{"compound": "hexagonal Re (10-11)/monoclinic Bi₂Se₃O₁₀ (110) interface", "method": "r2SCAN+rVV10", "shortest nearest-neighbor distance across the interface [Å]": 1.92, "interfacial dipole energy [eV]": -0.0928}
{"compound": "cubic HoMg (100)/orthorhombic Y₃GaO₆ (110) interface", "method": "r2SCAN+rVV10", "shortest nearest-neighbor distance across the interface [Å]": 2.02, "interfacial dipole energy [eV]": 0.914}
{"compound": "Sc₄Ga₂O", "space_group": "I4/mmm, No. 139", "method": "r2SCAN", "rigidity modulus [GPa]": 60, "Young's modulus (Y) [GPa]": 149}
{"compound": "tetragonal Ca₂ZnN₂ (001)/cubic GaAs (100) interface", "method": "r2SCAN+rVV10", "interface separation energy [J/m^2]": 1.14, "shortest nearest-neighbor distance across the interface [Å]": 1.92, "interfacial dipole energy [eV]": -2.89}
{"compound": "trigonal SrMg₂N₂ (10-11)/TiO₂ (100) [P4₂/mnm] interface", "method": "r2SCAN+rVV10", "interface separation energy [J/m^2]": 0.810, "shortest nearest-neighbor distance across the interface [Å]": 2.09, "interfacial dipole energy [eV]": -2.10}
{"compound": "BeMg on amorphous ZrO2", "method": "r2SCAN", "remark": "a learned potential made the glass", "workfunction of the detached gate metal [eV]": 3.65, "work of adhesion W_ad for rigid separation [J/m^2]": 2.28}
{"compound": "hexagonal Hf (10-10)/orthorhombic Cu₃AsS₄ (110) interface", "method": "r2SCAN+rVV10", "shortest nearest-neighbor distance across the interface [Å]": 2.43, "interfacial dipole energy [eV]": -1.02}
{"compound": "cubic Li₂Se (110)/tetragonal ZrSiO₄ (100) interface", "method": "r2SCAN+rVV10", "interface separation energy [J/m^2]": 1.13, "shortest nearest-neighbor distance across the interface [Å]": 1.94, "interfacial dipole energy [eV]": -0.456}